Crystal  Method  Remark  Thermochemical threshold Eth(0 K) [eV]
the gas-phase dissociative electron attachment e⁻ + La(vinyl)3 → La(vinyl)2⁻ + C2H3  B2GP-PLYP-D3(BJ)//ωB97X-D3(BJ)  not checked against measurements  2.75
gas-phase dissociative electron attachment e⁻ + Ti(NHtBu)(OMe)3 → Ti(OMe)3⁻ + NHtBu  ωB97M-V//ωB97X-D3(BJ)  not checked against measurements  3.09
the gas-phase dissociative electron attachment e⁻ + MoCp(OH)2 → MoCp(OH) + OH⁻  CCSD(T)//ωB97X-D3(BJ)  not checked against measurements; a ground state's spin is unsure  1.97
gas-phase dissociative electron attachment e⁻ + MoCl5(OSiMe3) → MoCl5 + OSiMe3⁻  PBE0-D3(BJ)//ωB97X-D3(BJ)  not checked against measurements  -0.24